First-principles data

Q: What does r2SCAN+rVV10 give for Ga2Se (digallium selenide) (P-3m1)?
A: The volume is 23 A^3/atom.

Q: What does r²SCAN give for Os4Co3KO12 (Im-3)?
A: The maximum local magnetic moment is 2.05 Bohr magnetons, the magnetisation μ0M is 0.00 T and the magnitude of the spin polarisation of the Fermi-level density of states is 99 %.

Q: What does r²SCAN give for MoN (molybdenum mononitride) (P-43m)?
A: The net spin moment is 0.0 μ_B/atom.

Q: What does r²SCAN give for Ba2SrAl2N4 (C2/c)?
A: The calculated minimum direct band gap is 1.91 eV.

Task: estimate the r2SCAN+rVV10 result for Ni3GeS5 (P-1).
Answer: crystallographic density Dx 4.66 g/cm3, energy relative to competing phases 15 meV/atom, cohesive energy 4.26 eV/atom and N(EF) 0.05 per eV per atom

Task: estimate the r2SCAN+U result for Sc2MnNiO6 (R3).
Answer: volume 10 A^3/atom

Q: What does r²SCAN give for the (110) surface of Ga2IrO6 (P42/mnm)?
A: The specific surface energy is 0.8 J/m².

Q: What does r²SCAN give for Ba2Ru3O9 (I23)?
A: The B0 is 93 GPa.

Task: estimate the HSE result for LiZn2FeS4 (Pmc21).
Answer: calculated minimum direct band gap 0.84 eV

Task: estimate the r2SCAN+rVV10 result for Bi3Cu (P-1).
Answer: volume 29 A^3/atom

Task: estimate the r²SCAN result for GaCu3O3 (C2/m).
Answer: crystallographic density Dx 6.68 g/cm3, energy relative to competing phases 61 meV/atom, cohesive energy 4.31 eV/atom and N(EF) 0.19 per eV per atom

Task: estimate the r2SCAN+U result for GaSc2FeO6 (Ibca).
Answer: net spin moment 0.0 μ_B/atom

Task: estimate the r²SCAN result for FeO3 (Im-3).
Answer: volume 10 A^3/atom

Task: estimate the HSE result for Sc2MgNa2Te5 (C2/m).
Answer: calculated energy gap 1.5 eV

Task: estimate the r²SCAN result for FeHgSn2 (Aea2).
Answer: crystallographic density Dx 8.78 g/cm3, energy relative to competing phases 189 meV/atom, cohesive energy 2.72 eV/atom and N(EF) 0.49 per eV per atom

Q: What does r2SCAN+rVV10 give for NH4CrI3 (Cc)?
A: The maximum local magnetic moment is 3.67 Bohr magnetons, the magnetisation μ0M is 0.00 T and the energy change from FM to the most stable non-FM ordering is -11 meV per magnetic atom.

Task: estimate the r²SCAN result for Nb3GaN6 (Cm).
Answer: formation energy per atom -0.8 eV/atom

Q: What does r2SCAN+rVV10 give for SnMnS2 (Pm)?
A: The maximum local magnetic moment is 4.12 Bohr magnetons, the magnetisation μ0M is 0.00 T and the energy change from FM to the most stable non-FM ordering is -165 meV per magnetic atom.

Task: estimate the r2SCAN+rVV10 result for Cu4MnC2S2 (P-1) (remark: the magnetic order is undecided).
Answer: maximum local magnetic moment 4.07 Bohr magnetons, magnetisation μ0M 0.00 T, magnitude of the spin polarisation of the Fermi-level density of states 0.00 % and energy change from FM to the most stable non-FM ordering -31 meV per magnetic atom

Q: What does r2SCAN+rVV10 give for Sc2CS (R-3m)?
A: The formation energy per atom is -1.6 eV/atom.

Task: estimate the r²SCAN result for V2SrO4Se2 (P1).
Answer: volume 16 A^3/atom

Task: estimate the r²SCAN result for ScTaFe4Al2 (P4/mmm).
Answer: G-modulus 67 GPa and modulus of elasticity 170 GPa

Task: estimate the r2SCAN+rVV10 result for Bi4Te5 (C2/m).
Answer: volume 35 A^3/atom

Q: What does r2SCAN+rVV10 give for YSnVS5 (P21/m) (remark: the magnetic order is undecided)?
A: The maximum local magnetic moment is 1.99 Bohr magnetons, the magnetisation μ0M is 0.00 T, the magnitude of the spin polarisation of the Fermi-level density of states is 0.00 % and the energy change from FM to the most stable non-FM ordering is -14 meV per magnetic atom.

Task: estimate the GGA-PBEsol result for CuFeLuGe2 (I-4m2).
Answer: crystallographic density Dx 9.32 g/cm3, energy relative to competing phases 94 meV/atom and N(EF) 0.54 per eV per atom

Task: estimate the r²SCAN result for In2Ir3NiCo (Cm).
Answer: volume 15 A^3/atom

Q: What does GGA-PBEsol give for ZnCoBaAs2 (I-4m2)?
A: The volume is 20 A^3/atom.

Task: estimate the r²SCAN result for Fe3Mo2W2 (P6/mmm).
Answer: G-modulus 84 GPa and modulus of elasticity 226 GPa

Task: estimate the r2SCAN+rVV10 result for NiTi2Te5 (R-3m) (remark: the magnetic order is undecided).
Answer: net spin moment 0.0 μ_B/atom

Q: What does HSE06+D3 give for C5H5N3S3 (C2/c)?
A: The formation energy per atom is 0.0 eV/atom.

Q: What does HSE give for MnFeGa2Rh4O12 (P-6m2)?
A: The maximum local magnetic moment is 3.76 Bohr magnetons and the magnetisation μ0M is 0.00 T.

Task: estimate the r²SCAN result for a (010)-oriented surface of Sn2AlIr3Ta3Li (Imm2).
Answer: specific surface energy 2.1 J/m²